Calculated properties

amorphous indium gallium zinc oxide with an atomic ratio of In:Ga:Zn = 10:1:1, hydroxyl's O at interstitial H (charge +1) by r2SCAN with a full core hole (remark: such values missed their lab check; a learned potential made the glass; some sites aren't minima in HSE06; some sites include a lasting rearrangement of the glass) => SD (1σ) of the shift in O K-edge XANES centroid energy over 15 sites 0.19 eV, shift of the centroid of the O K-edge absorption (relative to the same atom without the defect, mean over the 4 sites where it's bonded to 2 In) 1.03 eV, mean O K-edge XAS centroid shift for the 4 sites bonded to 2 In and 1 Zn, relative to the same atom in the defect-free structure 0.87 eV, shift of the centroid of the O K-edge absorption (relative to the same atom without the defect, mean over the 7 sites where it's bonded to 3 In) 1.00 eV
amorphous indium gallium zinc oxide with an atomic ratio of In:Ga:Zn = 4:1:1, O atom (of those within 4 Å) whose 1s level changes most at an O vacancy (charge +2) by LAK with a full core hole on r2SCAN geometries (remark: such values missed their lab check; a learned potential made the glass; some sites include a lasting rearrangement of the glass) => SD (1σ) of the shift in O K-edge XANES centroid energy over 16 sites 0.28 eV, mean O K-edge XAS centroid shift for the 3 sites bonded to 2 In and 1 Ga, relative to the same atom in the defect-free structure -0.09 eV, shift of the centroid of the O K-edge absorption (relative to the same atom without the defect, mean over the 3 sites where it's bonded to 2 In, 1 Ga and 1 Zn) -0.13 eV, shift of the centroid of the O K-edge absorption (relative to the same atom without the defect, mean over the 3 sites where it's bonded to 3 In) -0.21 eV